Computed values

At the r2SCAN level, InWO4F [C2/m] shows a hole effective mass along the b axis of 3.4 mₑ, an out-of-plane hole effective mass (⊥ ab) of 6.6 mₑ and a hole mass along the a-axis of 8.4 mₑ. At the r²SCAN+rVV10 level, triclinic C$_{15}$H$_{17}$N$_{3}$O$_{3}$ [P$\bar{1}$] shows a hole band mass in a direction inclined at 15° to [100] of 21 mₑ and an effective mass of holes at 20° to the ac-plane normal of 44 mₑ. According to r²SCAN+rVV10, monoclinic C$_{2}$H$_{12}$ClNNa$_{2}$O$_{8}$P$_{2}$ [P2$_{1}$/m] has a hole effective mass along the b axis of 12 mₑ and a hole effective mass m$_{h}$* at 2° from the (100) normal of 20 mₑ. At the r2SCAN level, triclinic CaPa(PO$_{4}$)$_{2}$ [P$\bar{1}$] shows a m$_{h}$* (19° from b) of 41 mₑ. According to r²SCAN+U, triclinic RbCoCr$_{2}$O$_{8}$ [P$\bar{1}$] has a m$_{h}$* at 8° from [1$\bar{1}$0] of 2.0 mₑ and a m$_{h}$* at 5° from [110] of 9.6 mₑ. At the r2SCAN level, CsCr5S8 [C2/m] shows a m$_{h}$* at 14° from [10$\bar{1}$] of 0.72 mₑ and a hole effective mass along the b axis of 4.3 mₑ. At the r2SCAN level, orthorhombic BiP$_{3}$O$_{9}$ [C222$_{1}$] shows a hole mass along the a-axis of 5.8 mₑ, a hole effective mass along the b axis of 8.2 mₑ and a c-axis hole effective mass of 24 mₑ. At the r²SCAN+rVV10 level, LaInS2 [R3m] shows an effective hole mass parallel to the ab plane of 0.60 mₑ and a c-axis hole effective mass of 0.30 mₑ. At the r2SCAN level, SrZn(CO3)2 [R-3] shows an effective hole mass parallel to the ab plane of 2.8 mₑ and a c-axis hole effective mass of 6.7 mₑ. According to r2SCAN, ScInF4 [C2/c] has a c-axis hole effective mass of 0.57 mₑ, a hole effective mass along the b axis of 1.4 mₑ and a hole effective mass along a* of 5.2 mₑ. At the r²SCAN+U level, triclinic CaFeV(P$_{2}$O$_{7}$)$_{2}$ [P1] shows a hole band mass in a direction inclined at 3° to [100] of 6.3 mₑ and a m$_{h}$* at 13° from [1$\bar{1}$$\bar{1}$] of 32 mₑ. At the r2SCAN level, orthorhombic CaLu$_{2}$S$_{4}$ [Pnma] shows a c-axis hole effective mass of 0.35 mₑ, a hole mass along the a-axis of 1.4 mₑ and a hole effective mass along the b axis of 2.6 mₑ. According to r2SCAN, monoclinic Na$_{2}$NpTaN$_{4}$ [P2/m] has a hole effective mass along the b axis of 1.2 mₑ and a c-axis hole effective mass of 6.9 mₑ. According to r²SCAN+U+rVV10, Co2(SeO3)Cl2 [P21/m] has a m$_{h}$* at 22° from [101] of 9.1 mₑ, a hole effective mass along the b axis of 13 mₑ and a m$_{h}$* at 6° from [10$\bar{1}$] of 44 mₑ. At the r2SCAN level, Ba3Sr4Sn4 [Immm] shows a c-axis hole effective mass of 0.73 mₑ, a hole mass along the a-axis of 1.6 mₑ and a hole effective mass along the b axis of 3.0 mₑ. At the r²SCAN+rVV10 level, C3H10NO3P [P21] shows a hole effective mass along the b axis of 8.0 mₑ. According to r²SCAN+rVV10, monoclinic Rb$_{2}$La$_{2}$NpS$_{6}$ [C2/m] has a hole effective mass along the b axis of 3.6 mₑ and a hole mass along the a-axis of 5.3 mₑ. At the r²SCAN+rVV10 level, orthorhombic BPSe$_{4}$ [P222] shows a c-axis hole effective mass of 1.1 mₑ, a hole mass along the a-axis of 1.4 mₑ and a hole effective mass along the b axis of 1.5 mₑ. According to r²SCAN+rVV10, CeHBr2 [P63/mmc] has an effective hole mass parallel to the ab plane of 34 mₑ. According to r2SCAN, trigonal LaScTeO$_{6}$ [P$\bar{3}$1c] has an effective hole mass parallel to the ab plane of 3.6 mₑ and a c-axis hole effective mass of 6.1 mₑ. At the r²SCAN+rVV10 level, monoclinic Cs$_{2}$BaCu$_{2}$Cl$_{6}$ [C2/m] shows a hole effective mass along the b axis of 3.5 mₑ, a m$_{h}$* at 16° from [10$\bar{1}$] of 22 mₑ and a m$_{h}$* at 15° from [101] of 41 mₑ. At the r2SCAN level, orthorhombic Ca$_{3}$Al$_{2}$As$_{4}$ [Pnnm] shows a c-axis hole effective mass of 0.24 mₑ, a hole effective mass along the b axis of 0.74 mₑ and a hole mass along the a-axis of 1.7 mₑ. At the r²SCAN+U level, orthorhombic CoF$_{3}$ [C222] shows a c-axis hole effective mass of 4.0 mₑ. At the r2SCAN level, triclinic K$_{2}$U$_{3}$O$_{8}$(TeO$_{3}$)$_{2}$ [P$\bar{1}$] shows a m$_{h}$* at 14° from [1$\bar{1}$0] of 3.2 mₑ, a m$_{h}$* at 25° from [110] of 4.3 mₑ and a m$_{h}$* (2° from c) of 5.8 mₑ.